| Compound | Space group | System | Theory | Result |
|---|---|---|---|---|
| Ba2S3 | I41md, no. 109 | yttrium substituting for barium (Y_Ba) (5-fold site), 25% Y | PBEsol | calculated occupied-unoccupied gap 0.000 eV |
| InGaPSb | P3m1, no. 156 | neutral antimony-on-phosphorus antisite defect (Sb_P), under -2.4% of biaxial strain in the (0001) plane (on the ordered crystal's own axes), 36-atom cell | LDA | calculated occupied-unoccupied gap 0.000 eV |
| Ge3Si5 | Cm, no. 8 | neutral vacancy on the silicon sublattice (V_Si) (site 4 of 5), 32-atom cell | PBE | calculated occupied-unoccupied gap 0.000 eV |
| NiAlF5 | C2/m, no. 12 | germanium substituting for aluminum (Ge_Al), 1 in 4 | HSEsol | calculated occupied-unoccupied gap 0.048 eV; total spin magnetic moment of the cell 0.986 Bohr magnetons; highest spin magnetic moment among all atomic sites 1.812 Bohr magnetons |
| nevskite (BiSe) | P-3m1, no. 164 | - | HSE06 | calculated occupied-unoccupied gap 0.136 eV |
| Ge3Si | P-1, no. 2 | neutral native silicon interstitial (Si_i), 32-atom cell | GFN1-xTB (tight binding) | calculated occupied-unoccupied gap 0.000 eV |
| InGaAl2N4 | P-42m, no. 111 | neutral native nitrogen interstitial (N_i), 32-atom cell | HSE06@PBE | calculated occupied-unoccupied gap 2.069 eV; total spin magnetic moment of the cell 1 Bohr magnetons; highest spin magnetic moment among all atomic sites 0.165 Bohr magnetons |
| Pb3SnS4 | P4/mmm, no. 123 | bismuth substituting for sulfur (Bi_S) (next to 2 Pb and 4 Sn), 12.5% Bi | PBE | calculated occupied-unoccupied gap 0.000 eV |
| 2H-MoS2 | P63/mmc, no. 194 | neutral vacancy on the sulfur sublattice (V_S), under +1% of biaxial strain in the (0001) plane, 24-atom cell | PBEsol | calculated occupied-unoccupied gap 0.093 eV |
| Sc3AlN4 | Cmmm, no. 65 | carbon substituting for nitrogen (C_N) (next to 1 Al and 5 Sc), 1 in 16 | PBE | calculated occupied-unoccupied gap 0.000 eV |
| Ge2STe | Pm, no. 6 | - | LAK | calculated occupied-unoccupied gap 0.000 eV |
| HgZnSTe | Pmm2, no. 25 | gallium substituting for zinc (Ga_Zn), 1 in 8 | LDA | calculated occupied-unoccupied gap 0.000 eV |